| formula | symmetry | theory | total magnetic moment per atom [Bohr magnetons per atom] |
|---|---|---|---|
| B2 K1 Pd6 | P-31m | r2SCAN meta-GGA | 0.00 |
| In2 Se3 | Imm2 | r2SCAN meta-GGA | 0.00 |
| Bi1 Sb1 Th2 | P4/mmm | r2SCAN meta-GGA | 0.00 |
| O3 Sn1 Sr1 | Imma | HSE06 hybrid DFT | 0.00 |
| N2 S2 Sn1 Th2 | R-3m | r2SCAN meta-GGA | 0.00 |
| RaBaCu4As4 | C2/m | r2SCAN meta-GGA | 0.00 |
| CuVMoO6 | Cm | r2SCAN+rVV10 | 0.00 |
| Sb2S3 | P21/m | r2SCAN meta-GGA | 0.00 |